Relaxed structures from a DFT study of Au on Mg's site in MgZnO2 (Pmc21)

They can include metastable forms and reference structures, such as a clean host or a free molecule. Learned potentials proposed many of the starting structures, and made any amorphous part.

A periodic cell (AuMg15O32Zn16, charge +1), relaxed in r2SCAN with forces of up to 0.19 eV/Å left:
64
Lattice="-6.5291 5.614 5.1527 -6.5291 5.614 -5.1527 -6.5291 -5.614 5.1527" pbc="T T T"
Mg -9.786 4.654 -2.581
Mg -6.526 4.66 -2.576
O -8.151 3.76 -1.976
O -4.9 3.759 -1.978
O -9.822 6.514 -1.95
Mg -9.644 0.86 -0.079
Mg -3.41 0.859 -0.079
Mg -6.527 0.948 -0.008
Zn -8.135 3.742 0.016
Zn -4.919 3.743 0.015
Zn -11.37 3.796 -0.037
Mg -9.804 6.573 0.019
Zn -11.421 9.361 -0.003
Au -13.05 1.439 0.257
O -11.136 1.867 0.585
O -8.127 1.861 0.59
O -4.925 1.862 0.589
O -13.056 4.64 0.599
O -9.773 4.699 0.596
O -11.442 7.479 0.584
O -13.055 10.285 0.614
O -6.526 4.72 0.654
Mg -9.795 -0.96 2.571
Mg -6.527 -0.964 2.559
Zn -14.764 1.858 2.638
Zn -11.346 1.859 2.639
Zn -8.14 1.871 2.577
Zn -4.914 1.869 2.577
Mg -13.055 4.648 2.58
Mg -9.784 4.638 2.555
Mg -6.525 4.692 2.647
Zn -14.662 7.501 2.564
Zn -11.449 7.499 2.564
O -13.055 0.948 3.133
O -14.69 3.735 3.146
O -11.42 3.736 3.147
O -16.294 6.515 3.126
O -9.814 6.516 3.126
O -8.163 -1.867 3.156
O -4.89 -1.866 3.157
O -9.758 0.9 3.203
O -6.527 0.897 3.18
O -8.156 3.756 3.17
O -4.894 3.754 3.169
O -13.056 6.517 3.173
Zn -8.211 -1.818 5.114
Mg -13.055 0.946 5.136
Mg -6.526 0.937 5.144
Zn -14.67 3.721 5.143
Zn -11.44 3.721 5.145
Zn -8.162 3.748 5.15
Mg -9.777 0.959 5.172
O -8.446 -3.748 5.736
O -9.808 -0.916 5.748
O -14.681 1.846 5.726
O -11.429 1.846 5.727
O -8.139 1.865 5.736
O -13.056 4.687 5.738
O -16.3 4.654 5.751
O -9.811 4.655 5.752
Mg -9.797 -0.976 7.707
Zn -14.731 1.882 7.703
Zn -11.376 1.884 7.704
O -13.054 1.021 8.351

A periodic cell (AuMg15O32Zn16, charge +1, atomic moments summing to 1.8 μB), relaxed in r2SCAN:
64
Lattice="-6.5291 5.614 5.1527 -6.5291 5.614 -5.1527 -6.5291 -5.614 5.1527" pbc="T T T"
Mg -9.791 4.661 -2.57
Mg -6.525 4.665 -2.556
O -8.153 3.759 -1.994
O -4.899 3.756 -1.994
O -9.817 6.522 -1.948
Mg -9.669 0.896 -0.05
Mg -3.384 0.897 -0.05
Mg -6.527 0.945 -0.011
Zn -8.148 3.743 0.001
Zn -4.908 3.744 0.001
Zn -11.386 3.792 -0.025
Mg -9.8 6.573 0.017
Zn -11.374 9.336 -0.024
Au -13.056 1.217 0.165
O -11.147 1.918 0.632
O -8.12 1.868 0.586
O -4.933 1.868 0.586
O -13.057 4.658 0.594
O -9.773 4.705 0.596
O -6.528 4.716 0.613
O -11.438 7.481 0.591
O -13.053 10.261 0.587
Mg -9.79 -0.954 2.583
Mg -6.527 -0.958 2.571
Zn -14.747 1.877 2.644
Zn -11.359 1.877 2.644
Zn -8.146 1.861 2.569
Zn -4.907 1.861 2.569
Mg -9.788 4.644 2.556
Mg -6.526 4.633 2.586
Mg -13.055 4.65 2.574
Zn -14.67 7.49 2.577
Zn -11.442 7.487 2.576
O -13.053 0.945 3.133
O -16.305 6.518 3.148
O -9.804 6.518 3.148
O -8.158 -1.872 3.162
O -4.895 -1.871 3.161
O -9.762 0.906 3.206
O -6.527 0.906 3.185
O -8.16 3.749 3.162
O -4.891 3.749 3.161
O -14.689 3.755 3.166
O -11.42 3.755 3.166
O -13.056 6.519 3.172
Zn -8.198 -1.823 5.129
Mg -6.527 0.94 5.15
Mg -13.055 0.954 5.127
Zn -8.205 3.725 5.13
Mg -9.781 0.96 5.171
Zn -14.674 3.739 5.155
Zn -11.437 3.741 5.155
O -9.81 -0.909 5.748
O -14.681 1.856 5.729
O -11.429 1.858 5.729
O -8.143 1.869 5.744
O -8.435 -3.695 5.785
O -16.309 4.676 5.762
O -13.056 4.692 5.754
O -9.801 4.677 5.761
Mg -9.792 -0.97 7.709
Zn -14.742 1.888 7.701
Zn -11.367 1.889 7.701
O -13.054 0.951 8.281

A periodic cell (AuMg15O32Zn16, charge +3), relaxed in r2SCAN with forces of up to 0.36 eV/Å left:
64
Lattice="-6.5291 5.614 5.1527 -6.5291 5.614 -5.1527 -6.5291 -5.614 5.1527" pbc="T T T"
Mg -9.745 4.645 -2.596
O -8.178 3.697 -1.953
O -4.88 3.697 -1.954
Mg -6.529 4.658 -1.882
O -9.81 6.481 -1.919
Zn -11.189 9.165 -0.156
Mg -6.529 0.913 -0.06
Zn -11.182 3.937 -0.121
Mg -9.735 0.88 -0.02
Mg -3.322 0.881 -0.021
Mg -9.742 6.58 0.04
Zn -8.221 3.631 0.057
Zn -4.836 3.631 0.056
Mg -13.058 6.487 0.073
Au -13.058 2.086 0.37
O -6.528 4.689 0.41
O -8.127 1.785 0.61
O -4.93 1.785 0.61
O -11.088 2.084 0.646
O -11.435 7.427 0.596
O -13.057 4.282 0.693
O -9.685 4.762 0.666
Mg -6.529 4.5 2.422
Mg -9.842 -0.969 2.555
Mg -6.529 -0.993 2.551
Zn -8.129 1.74 2.584
Zn -4.931 1.74 2.584
Mg -16.327 4.631 2.6
Mg -9.788 4.631 2.6
Zn -14.677 7.452 2.592
Zn -11.44 7.453 2.591
Zn -14.769 1.863 2.679
Zn -11.349 1.863 2.678
Mg -13.058 4.547 2.697
O -8.183 -1.866 3.134
O -4.875 -1.866 3.134
O -8.14 3.673 3.113
O -4.918 3.673 3.112
O -13.058 6.457 3.106
O -9.779 0.867 3.233
O -13.059 0.978 3.207
O -14.731 3.725 3.243
O -11.384 3.725 3.243
O -16.302 6.491 3.194
O -9.815 6.491 3.193
O -6.529 0.818 3.28
Zn -8.404 -1.678 5.032
Zn -8.398 3.551 4.997
Mg -13.058 1.044 5.198
Mg -9.844 0.967 5.193
Zn -14.679 3.749 5.212
Zn -11.437 3.749 5.213
O -8.498 -3.53 5.798
O -9.901 -0.852 5.818
O -8.15 1.813 5.75
O -14.677 1.882 5.821
O -11.438 1.882 5.821
O -16.378 4.656 5.757
O -13.058 4.691 5.752
O -9.737 4.657 5.758
Zn -14.8 1.87 7.77
Zn -11.317 1.87 7.77
O -13.059 0.784 8.304
O -13.061 0.314 9.741

A periodic cell (AuMg15O32Zn16, charge -1), relaxed in r2SCAN with forces of up to 0.42 eV/Å left:
64
Lattice="-6.5291 5.614 5.1527 -6.5291 5.614 -5.1527 -6.5291 -5.614 5.1527" pbc="T T T"
Mg -6.508 4.661 -2.487
O -8.17 3.743 -1.999
O -4.861 3.731 -1.975
O -9.777 6.526 -1.996
Zn -11.27 9.269 -0.061
Mg -3.297 0.939 -0.009
Mg -9.835 0.962 0
Mg -6.548 0.953 -0.027
Zn -11.449 3.723 0.013
Zn -8.187 3.711 -0.009
Zn -4.874 3.726 0.007
Mg -9.773 6.531 -0.029
O -8.17 1.832 0.571
O -4.926 1.838 0.571
O -6.537 4.594 0.576
O -9.781 4.691 0.598
O -13.049 4.757 0.585
O -11.384 7.416 0.575
O -11.34 1.933 0.661
O -12.927 9.906 0.688
Zn -8.18 1.85 2.549
Zn -4.878 1.847 2.545
Mg -13.053 4.679 2.546
Mg -3.263 -0.959 2.563
Mg -9.801 -0.941 2.555
Mg -6.515 -0.943 2.56
Zn -11.486 1.855 2.588
Mg -6.527 4.619 2.563
Mg -9.791 4.651 2.561
Zn -14.697 7.48 2.56
Zn -11.42 7.478 2.557
Zn -14.637 1.879 2.653
O -8.161 -1.826 3.127
O -4.867 3.732 3.126
O -11.437 3.775 3.147
O -4.895 -1.836 3.173
O -9.799 0.916 3.169
O -6.525 0.932 3.164
O -8.168 3.726 3.159
O -14.68 3.792 3.156
O -16.318 6.539 3.184
O -13.059 6.544 3.16
O -9.803 6.524 3.177
O -13.051 0.912 3.365
Zn -8.161 -1.7 5.091
Mg -9.816 0.986 5.123
Mg -6.52 1 5.132
Zn -11.464 3.739 5.121
Zn -8.218 3.726 5.145
Zn -14.674 3.758 5.139
Mg -13.059 0.938 5.4
Au -7.106 -5.023 5.511
O -9.826 -0.857 5.746
O -8.176 1.84 5.729
O -14.749 1.902 5.71
O -11.388 1.907 5.732
O -16.296 4.708 5.746
O -8.42 -3.46 5.799
O -13.063 4.714 5.75
O -9.853 4.675 5.754
Mg -9.786 -0.933 7.703
Zn -14.714 1.888 7.737
O -13.062 0.915 7.843
Zn -11.415 1.893 7.753

A periodic cell (AuMg15O32Zn16, atomic moments summing to 0.9 μB), relaxed in r2SCAN with forces of up to 0.18 eV/Å left:
64
Lattice="-6.5291 5.614 5.1527 -6.5291 5.614 -5.1527 -6.5291 -5.614 5.1527" pbc="T T T"
Mg -6.499 4.636 -2.506
O -8.158 3.745 -2.001
O -4.862 3.732 -1.971
O -9.788 6.522 -1.987
Zn -11.258 9.243 -0.073
Mg -9.856 0.944 -0.006
Mg -6.569 0.958 -0.018
Mg -3.32 0.973 -0.027
Zn -11.465 3.722 0.001
Zn -8.178 3.716 -0.011
Zn -4.886 3.744 0.009
Mg -9.777 6.512 -0.013
O -8.207 1.84 0.578
O -11.46 1.871 0.645
O -4.942 1.856 0.573
O -6.545 4.648 0.581
O -13.052 4.738 0.594
O -9.806 4.651 0.596
O -11.387 7.411 0.58
O -12.911 9.968 0.653
Mg -3.256 -0.962 2.57
Mg -9.799 -0.946 2.556
Mg -6.513 -0.949 2.559
Zn -4.89 1.848 2.551
Zn -14.684 1.89 2.647
Zn -11.457 1.874 2.62
Zn -8.17 1.853 2.56
Mg -6.523 4.625 2.562
Mg -13.052 4.674 2.561
Mg -9.784 4.652 2.567
Zn -14.701 7.477 2.571
Zn -11.427 7.478 2.562
O -8.158 -1.832 3.127
O -4.867 3.734 3.121
O -4.89 -1.854 3.167
O -9.807 0.922 3.167
O -6.53 0.923 3.169
O -8.159 3.73 3.164
O -14.682 3.783 3.166
O -11.425 3.769 3.161
O -16.334 6.545 3.182
O -13.064 6.542 3.168
O -9.801 6.526 3.169
O -13.064 0.91 3.258
Zn -8.171 -1.696 5.089
Mg -9.82 0.993 5.134
Mg -6.521 0.985 5.14
Zn -8.179 3.715 5.14
Zn -11.425 3.761 5.144
Zn -14.667 3.75 5.151
Mg -13.065 0.948 5.253
Au -6.963 -4.939 5.448
O -9.826 -0.856 5.746
O -8.174 1.847 5.734
O -14.725 1.875 5.716
O -11.424 1.9 5.734
O -16.298 4.696 5.746
O -13.045 4.709 5.747
O -9.778 4.713 5.749
O -8.374 -3.486 5.778
Mg -9.783 -0.932 7.706
Zn -14.712 1.886 7.726
Zn -11.444 1.872 7.745
O -13.081 0.905 8.096

A periodic cell (AuMg15O32Zn16, charge +2, atomic moments summing to 0.9 μB), relaxed in r2SCAN with forces of up to 0.17 eV/Å left:
64
Lattice="-6.5291 5.614 5.1527 -6.5291 5.614 -5.1527 -6.5291 -5.614 5.1527" pbc="T T T"
Mg -9.796 4.663 -2.568
Mg -6.525 4.652 -2.563
O -8.151 3.77 -1.983
O -4.898 3.769 -1.985
O -9.831 6.524 -1.941
Mg -9.628 0.869 -0.073
Mg -3.424 0.868 -0.073
Mg -6.526 0.961 0.001
Zn -11.375 3.796 -0.034
Zn -8.137 3.756 0.014
Zn -4.915 3.754 0.012
Mg -13.055 6.545 0.003
Mg -9.808 6.579 0.029
Zn -11.381 9.348 -0.019
Au -13.054 1.323 0.235
O -11.151 1.853 0.588
O -8.126 1.883 0.597
O -4.926 1.882 0.596
O -13.056 4.629 0.605
O -9.781 4.699 0.595
O -6.526 4.75 0.632
O -11.448 7.497 0.599
O -13.054 10.302 0.582
Mg -9.783 -0.95 2.583
Mg -6.526 -0.949 2.564
Zn -14.793 1.878 2.648
Zn -11.317 1.879 2.649
Zn -8.13 1.88 2.581
Zn -4.923 1.876 2.579
Mg -9.787 4.645 2.556
Mg -13.055 4.652 2.591
Mg -6.525 4.678 2.618
Zn -14.662 7.501 2.585
Zn -11.45 7.5 2.584
O -13.055 0.959 3.048
O -16.305 6.522 3.132
O -9.805 6.522 3.131
O -8.154 -1.871 3.164
O -4.898 -1.871 3.164
O -9.749 0.911 3.213
O -6.527 0.907 3.194
O -14.693 3.74 3.159
O -11.417 3.741 3.159
O -8.153 3.772 3.172
O -4.899 3.769 3.171
O -13.055 6.522 3.18
Zn -8.208 -1.819 5.118
Mg -13.054 0.966 5.083
Zn -8.2 3.735 5.134
Mg -9.773 0.964 5.183
Zn -14.668 3.733 5.153
Zn -11.443 3.736 5.153
O -8.429 -3.761 5.739
O -9.801 -0.916 5.749
O -14.669 1.847 5.734
O -11.44 1.849 5.734
O -13.056 4.696 5.744
O -8.132 1.884 5.753
O -16.303 4.665 5.76
O -9.806 4.665 5.761
Mg -9.794 -0.969 7.709
Zn -14.749 1.9 7.696
Zn -11.361 1.9 7.696
O -13.055 1.024 8.448

A periodic cell (AuMg15O32Zn16, charge -3), relaxed in r2SCAN:
64
Lattice="-6.5291 5.614 5.1527 -6.5291 5.614 -5.1527 -6.5291 -5.614 5.1527" pbc="T T T"
Mg -9.781 4.697 -2.525
Mg -6.53 4.684 -2.487
O -8.172 3.748 -1.982
O -4.874 3.712 -2.005
O -9.803 6.593 -2.033
Mg -6.449 0.898 -0.073
Mg -3.238 0.872 -0.059
Mg -9.808 6.7 -0.091
Au -12.576 1.212 0.009
Zn -11.434 3.586 -0.002
Zn -8.234 3.69 0.008
Zn -4.848 3.7 -0.019
Zn -11.468 9.496 0.004
Mg -9.854 1.075 0.062
O -9.736 4.885 0.43
O -8.016 1.785 0.493
O -4.858 1.809 0.537
O -6.517 4.548 0.519
O -11.44 7.543 0.532
O -13.031 4.734 0.575
O -13.133 10.109 0.737
O -10.321 2.576 1.304
Mg -9.891 4.434 2.368
Zn -8.304 1.833 2.469
Zn -4.918 1.865 2.519
Mg -6.582 4.57 2.509
Mg -13.075 4.67 2.539
Zn -11.406 7.457 2.508
Mg -9.795 -0.969 2.577
Mg -6.549 -0.946 2.606
Zn -14.621 1.868 2.581
Mg -16.344 4.673 2.601
Zn -14.681 7.499 2.577
Zn -11.478 1.852 2.661
O -4.893 -1.804 3.138
O -6.565 0.946 3.149
O -8.203 3.706 3.149
O -4.92 3.748 3.149
O -14.699 3.79 3.15
O -9.835 6.418 3.114
O -13.037 6.533 3.12
O -8.179 -1.886 3.169
O -16.27 6.537 3.2
O -9.791 0.815 3.301
O -11.535 3.818 3.304
O -13.06 0.923 3.372
Mg -6.525 0.99 5.115
Zn -8.195 3.723 5.137
Zn -14.686 3.836 5.131
Zn -8.124 -1.898 5.172
Mg -9.796 0.928 5.225
Zn -11.419 3.724 5.239
Mg -13.079 0.939 5.457
O -8.161 1.825 5.747
O -14.761 1.988 5.67
O -8.347 -3.687 5.812
O -9.793 -0.941 5.795
O -11.363 1.875 5.808
O -13.058 4.706 5.804
O -9.787 4.676 5.809
O -16.315 4.761 5.768
O -13.162 0.857 7.594
Zn -14.789 1.85 7.693
Zn -11.49 1.834 7.906

A periodic cell (AuMg15O32Zn16, charge -2, atomic moments summing to 0.7 μB), relaxed in r2SCAN with forces of up to 0.12 eV/Å left:
64
Lattice="-6.5291 5.614 5.1527 -6.5291 5.614 -5.1527 -6.5291 -5.614 5.1527" pbc="T T T"
Mg -9.767 4.673 -2.588
Mg -6.52 4.689 -2.454
O -4.857 3.745 -1.968
O -8.18 3.751 -1.955
O -9.784 6.523 -1.971
Mg -9.81 0.96 -0.018
Mg -6.512 0.951 -0.02
Mg -3.222 0.953 -0.001
Zn -8.21 3.705 0.02
Zn -4.839 3.704 0.009
Zn -11.425 3.762 -0.007
Mg -9.8 6.596 -0.026
Zn -11.452 9.416 0.003
O -6.519 4.553 0.529
O -8.136 1.813 0.574
O -4.888 1.815 0.575
O -13.045 4.747 0.588
O -9.771 4.757 0.608
O -11.414 7.481 0.57
O -13.078 10.039 0.796
O -11.082 2.088 0.857
Mg -6.531 4.577 2.521
Zn -11.42 7.501 2.547
Mg -9.797 -0.933 2.575
Mg -6.523 -0.948 2.592
Zn -8.193 1.839 2.552
Zn -4.865 1.845 2.551
Zn -14.616 1.867 2.643
Mg -16.31 4.654 2.578
Mg -13.044 4.685 2.554
Mg -9.794 4.663 2.568
Zn -14.663 7.513 2.554
Zn -11.454 1.88 2.729
O -8.177 3.721 3.147
O -4.88 3.725 3.149
O -8.167 -1.83 3.163
O -4.872 -1.821 3.151
O -9.774 0.897 3.239
O -6.524 0.93 3.169
O -14.66 3.801 3.173
O -11.433 3.82 3.217
O -16.269 6.534 3.161
O -13.041 6.549 3.169
O -9.808 6.537 3.181
O -13.046 0.927 3.383
Au -6.294 -4.58 4.84
Mg -6.521 0.997 5.135
Zn -14.682 3.798 5.144
Zn -8.149 3.754 5.15
Zn -8.13 -1.88 5.164
Mg -9.78 0.953 5.186
Zn -11.416 3.767 5.188
Mg -13.064 0.941 5.431
O -8.158 1.845 5.734
O -14.767 1.946 5.678
O -11.353 1.914 5.743
O -9.791 -0.902 5.772
O -16.32 4.718 5.762
O -13.051 4.719 5.783
O -9.777 4.706 5.757
O -8.342 -3.626 5.894
O -13.128 0.874 7.546
Zn -14.746 1.912 7.706
Zn -11.433 1.858 7.798

A periodic cell (AuMg15O32Zn16, charge +2, atomic moments summing to 0.9 μB), relaxed in r2SCAN with forces of up to 0.25 eV/Å left:
64
Lattice="-6.5291 5.614 5.1527 -6.5291 5.614 -5.1527 -6.5291 -5.614 5.1527" pbc="T T T"
Mg -6.574 4.528 -2.548
O -4.899 3.764 -1.981
O -9.768 6.567 -1.957
O -8.215 3.748 -1.949
Zn -11.434 3.991 -0.087
Mg -3.277 0.948 -0.031
Mg -9.724 1.01 -0.042
Mg -6.513 1 -0.008
Zn -8.185 3.784 0.033
Zn -4.91 3.753 0.009
Mg -13.073 6.634 0.015
Mg -9.765 6.639 0.02
Zn -11.408 9.342 -0.034
Au -12.746 0.795 0.324
O -8.138 1.908 0.596
O -4.87 1.888 0.596
O -11.293 2.158 0.567
O -13.08 4.758 0.611
O -9.788 4.778 0.596
O -6.526 4.759 0.59
O -11.417 7.512 0.602
O -13.249 10.081 0.579
Mg -9.803 -0.943 2.583
Mg -6.548 -0.899 2.556
Mg -3.272 -0.92 2.575
Zn -14.725 1.919 2.595
Zn -8.14 1.874 2.571
Zn -4.894 1.872 2.579
Zn -11.29 1.995 2.621
Mg -6.539 4.644 2.579
Mg -16.329 4.666 2.583
Mg -13.072 4.709 2.59
Mg -9.811 4.713 2.554
Zn -14.701 7.489 2.584
Zn -11.407 7.493 2.59
O -12.991 0.896 2.879
O -4.922 -1.824 3.117
O -8.197 3.771 3.116
O -8.153 -1.846 3.158
O -9.785 0.933 3.187
O -6.521 0.953 3.198
O -14.69 3.764 3.188
O -11.436 3.817 3.193
O -4.906 3.765 3.163
O -16.347 6.543 3.161
O -13.052 6.578 3.177
O -9.743 6.574 3.165
Mg -13.047 0.973 5.029
Zn -8.136 -1.803 5.13
Zn -8.386 3.645 5.06
Mg -9.811 0.928 5.169
Zn -14.716 3.791 5.178
Zn -11.483 3.788 5.186
O -11.457 1.868 5.72
O -13.104 4.745 5.748
O -8.199 -3.673 5.763
O -9.786 -0.95 5.758
O -8.208 1.846 5.755
O -14.623 1.892 5.756
O -9.842 4.722 5.762
O -16.383 4.76 5.755
Zn -11.391 1.925 7.701
Zn -14.654 1.904 7.751
O -12.972 0.908 8.555

A periodic cell (AuMg15O32Zn16, charge +2, atomic moments summing to 0.9 μB), relaxed in r2SCAN with forces of up to 0.12 eV/Å left:
64
Lattice="-6.5291 5.614 5.1527 -6.5291 5.614 -5.1527 -6.5291 -5.614 5.1527" pbc="T T T"
Mg -6.534 4.676 -2.488
O -8.18 3.774 -1.996
O -4.89 3.772 -1.995
O -9.805 6.562 -1.98
Mg -9.753 0.962 -0.016
Mg -6.541 0.994 0.004
Mg -3.332 0.964 -0.014
Zn -11.42 3.84 -0.013
Zn -8.173 3.767 -0.016
Zn -4.898 3.765 -0.014
Mg -9.804 6.593 -0.007
Zn -11.362 9.327 -0.023
O -8.17 1.905 0.598
O -4.912 1.904 0.6
O -11.359 1.96 0.634
O -13.063 4.717 0.6
O -9.79 4.725 0.599
O -6.534 4.726 0.558
O -11.431 7.491 0.599
O -13.062 10.192 0.645
Mg -6.535 4.603 2.51
Mg -9.797 -0.927 2.572
Mg -6.535 -0.922 2.574
Mg -3.273 -0.925 2.57
Zn -11.429 1.912 2.646
Zn -8.165 1.884 2.579
Zn -4.917 1.884 2.579
Mg -13.065 4.702 2.579
Mg -9.791 4.688 2.571
Zn -14.685 7.502 2.586
Zn -11.441 7.503 2.588
Zn -14.715 1.92 2.681
O -8.162 -1.844 3.178
O -4.906 -1.839 3.171
O -9.806 0.948 3.167
O -6.54 0.944 3.187
O -13.07 0.961 3.164
O -14.701 3.799 3.162
O -11.43 3.792 3.153
O -8.163 3.779 3.17
O -4.906 3.777 3.168
O -16.341 6.564 3.176
O -13.062 6.563 3.188
O -9.78 6.564 3.179
Au -6.585 -4.634 5.061
Zn -8.178 -1.764 5.143
Mg -13.062 0.996 5.149
Mg -9.8 0.981 5.14
Zn -8.237 3.715 5.133
Zn -14.685 3.811 5.147
Zn -11.45 3.801 5.136
Mg -6.536 0.985 5.156
O -14.703 1.91 5.697
O -11.426 1.91 5.699
O -8.171 1.875 5.75
O -8.267 -3.645 5.821
O -9.81 -0.888 5.752
O -16.338 4.725 5.754
O -13.064 4.736 5.76
O -9.797 4.725 5.75
Zn -14.778 1.95 7.646
Zn -11.34 1.952 7.646
Mg -9.809 -0.923 7.724
O -13.047 0.957 8.125

A periodic cell (AuMg15O32Zn16, charge +1, atomic moments summing to 1.8 μB), relaxed in r2SCAN with forces of up to 0.16 eV/Å left:
64
Lattice="-6.5291 5.614 5.1527 -6.5291 5.614 -5.1527 -6.5291 -5.614 5.1527" pbc="T T T"
Mg -6.573 4.635 -2.535
O -8.206 3.755 -1.975
O -4.916 3.767 -2.001
O -9.8 6.563 -1.983
Zn -11.413 3.931 -0.056
Mg -3.292 0.939 -0.029
Mg -9.729 0.99 -0.026
Mg -6.517 0.985 -0.013
Zn -8.175 3.77 0.01
Zn -4.91 3.751 -0.011
Mg -9.79 6.63 -0.012
Zn -11.427 9.348 -0.017
Au -12.843 0.892 0.142
O -8.129 1.894 0.586
O -4.885 1.879 0.585
O -11.221 2.11 0.621
O -13.079 4.725 0.596
O -6.529 4.729 0.59
O -9.77 4.779 0.589
O -11.437 7.492 0.587
O -13.193 10.089 0.617
Mg -9.817 4.69 2.548
Mg -9.818 -0.937 2.568
Mg -6.559 -0.92 2.56
Mg -3.279 -0.925 2.57
Zn -14.707 1.898 2.617
Zn -11.4 1.931 2.628
Zn -8.17 1.87 2.564
Zn -4.915 1.88 2.57
Mg -6.559 4.63 2.556
Mg -13.081 4.692 2.569
Zn -14.707 7.493 2.576
Zn -11.44 7.494 2.576
O -4.923 -1.826 3.136
O -13.053 0.932 3.129
O -8.202 3.761 3.136
O -8.18 -1.844 3.156
O -9.807 0.93 3.178
O -6.54 0.941 3.185
O -14.71 3.775 3.155
O -11.448 3.802 3.17
O -4.923 3.769 3.165
O -16.352 6.542 3.169
O -13.072 6.557 3.172
O -9.795 6.556 3.167
Zn -8.161 -1.826 5.13
Mg -9.825 0.933 5.149
Mg -13.07 0.978 5.123
Zn -8.328 3.659 5.095
Zn -14.717 3.795 5.145
Mg -6.552 0.99 5.153
Zn -11.478 3.782 5.153
O -9.801 -0.936 5.75
O -8.209 1.827 5.746
O -14.682 1.91 5.724
O -11.444 1.884 5.717
O -16.371 4.739 5.745
O -13.096 4.733 5.748
O -8.21 -3.719 5.758
O -9.838 4.708 5.756
Mg -9.82 -0.944 7.72
Zn -14.735 1.91 7.7
Zn -11.39 1.926 7.689
O -13.06 0.944 8.258

A periodic cell (AuMg15O32Zn16, atomic moments summing to 0.9 μB), relaxed in r2SCAN with forces of up to 0.14 eV/Å left:
64
Lattice="-6.5291 5.614 5.1527 -6.5291 5.614 -5.1527 -6.5291 -5.614 5.1527" pbc="T T T"
Mg -6.548 4.693 -2.589
O -8.179 3.753 -2.019
O -4.918 3.754 -2.008
O -9.828 6.518 -1.933
Mg -9.845 0.945 -0.01
Mg -6.563 0.952 -0.008
Mg -3.31 0.952 0.009
Zn -8.203 3.721 -0.038
Zn -4.916 3.733 -0.028
Zn -11.437 3.762 -0.002
Mg -9.822 6.563 0.021
Zn -11.441 9.366 -0.011
O -8.198 1.846 0.569
O -11.41 1.921 0.608
O -4.935 1.857 0.58
O -6.561 4.633 0.56
O -13.08 4.716 0.586
O -9.799 4.699 0.606
O -11.443 7.479 0.592
O -13.086 10.221 0.601
Zn -8.197 1.848 2.548
Mg -6.525 4.532 2.515
Mg -9.822 -0.954 2.563
Mg -6.541 -0.954 2.583
Mg -3.271 -0.938 2.566
Zn -4.901 1.845 2.567
Zn -11.495 1.864 2.565
Mg -13.074 4.669 2.56
Mg -9.806 4.652 2.569
Zn -14.675 7.483 2.56
Zn -11.447 7.491 2.572
Zn -14.695 1.87 2.774
O -9.828 0.915 3.143
O -8.182 3.731 3.148
O -11.447 3.765 3.143
O -8.184 -1.868 3.169
O -4.901 -1.847 3.156
O -6.553 0.921 3.166
O -4.884 3.718 3.157
O -14.701 3.791 3.19
O -16.297 6.528 3.177
O -13.057 6.532 3.177
O -9.795 6.541 3.177
O -13.069 0.912 3.264
Au -6.947 -4.443 4.734
Mg -9.805 0.962 5.104
Mg -6.542 0.973 5.136
Zn -8.191 3.734 5.141
Zn -11.452 3.773 5.12
Zn -8.193 -1.814 5.172
Mg -13.046 0.931 5.244
Zn -14.705 3.776 5.163
O -9.839 -0.896 5.743
O -8.183 1.845 5.726
O -14.712 1.874 5.718
O -11.401 1.899 5.682
O -9.815 4.702 5.747
O -16.343 4.693 5.754
O -13.074 4.702 5.771
O -8.354 -3.634 5.984
Zn -11.279 1.938 7.648
Mg -9.808 -0.952 7.717
Zn -14.726 1.884 7.672
O -12.902 0.844 7.928

A periodic cell (AuMg15O32Zn16, atomic moments summing to 0.9 μB), relaxed in r2SCAN with forces of up to 0.17 eV/Å left:
64
Lattice="-6.5291 5.614 5.1527 -6.5291 5.614 -5.1527 -6.5291 -5.614 5.1527" pbc="T T T"
Mg -6.57 4.645 -2.444
O -8.216 3.731 -1.957
O -4.898 3.747 -1.992
O -9.785 6.545 -1.982
Mg -3.202 0.943 0.014
Mg -9.752 0.988 -0.005
Mg -6.494 0.969 -0.001
Zn -8.191 3.735 0.021
Zn -4.881 3.714 -0.004
Zn -11.425 3.918 -0.039
Mg -9.784 6.608 -0.016
Zn -11.428 9.331 0.004
Au -12.672 0.692 0.341
O -4.847 1.842 0.593
O -8.127 1.854 0.595
O -6.523 4.615 0.571
O -13.073 4.738 0.612
O -9.77 4.761 0.61
O -11.427 7.464 0.592
O -11.241 2.125 0.654
O -13.218 9.978 0.693
Mg -9.807 -0.956 2.581
Mg -6.553 -0.944 2.575
Mg -3.272 -0.941 2.571
Zn -8.172 1.853 2.569
Zn -4.894 1.864 2.573
Mg -6.549 4.62 2.554
Mg -13.072 4.689 2.579
Mg -9.808 4.69 2.571
Zn -14.698 7.481 2.576
Zn -11.421 7.48 2.581
Zn -14.642 1.874 2.678
Zn -11.451 1.902 2.698
O -8.197 3.738 3.144
O -8.176 -1.846 3.19
O -4.91 -1.826 3.152
O -9.806 0.914 3.175
O -6.53 0.929 3.182
O -4.914 3.742 3.183
O -14.701 3.781 3.163
O -11.442 3.802 3.181
O -16.327 6.532 3.192
O -13.059 6.554 3.185
O -9.79 6.551 3.205
O -13.052 0.915 3.334
Mg -9.812 0.899 5.148
Zn -8.337 3.631 5.102
Zn -14.708 3.782 5.146
Zn -8.124 -1.888 5.171
Mg -6.545 0.982 5.151
Zn -11.461 3.769 5.166
Mg -13.059 0.955 5.385
O -8.202 1.796 5.748
O -14.733 1.93 5.726
O -11.371 1.9 5.718
O -8.104 -3.752 5.826
O -9.783 -0.966 5.765
O -16.364 4.727 5.759
O -13.087 4.72 5.763
O -9.82 4.704 5.763
Mg -9.818 -0.952 7.736
Zn -14.708 1.892 7.738
Zn -11.403 1.9 7.736
O -13.057 0.918 7.908
